Computed values

SnGeBi4Se8 [R3m, #160] | MACE-MPA-0 (machine-learned potential) | formation enthalpy: -0.3 eV atom⁻¹
HfTi4MoSi4 [P4/m, #83] | PBEsol | formation enthalpy: -0.8 eV atom⁻¹
VAu [P2_1/m, #11] | MACE-MPA-0 (machine-learned potential) (remark: doubtful) | formation enthalpy: 0.0 eV atom⁻¹
ZrScB4 [P6/mmm] | r2SCAN | formation enthalpy: -1.0 eV atom⁻¹
Ca5MgTe5S [Cm] | PBEsol | formation enthalpy: -1.6 eV atom⁻¹
Cs3RbO8 [C2, #5] | LDA (remark: doubtful: it includes the strain energy of another functional's geometry) | formation enthalpy: -1.2 eV atom⁻¹
KCuSe [P6_3/mmc, #194] | LDA | formation enthalpy: -0.7 eV atom⁻¹
Hf5Ti3Cr6 [Pm, #6] | HSE06 (remark: doubtful: it includes the strain energy of another functional's geometry) | formation enthalpy: 0.6 eV atom⁻¹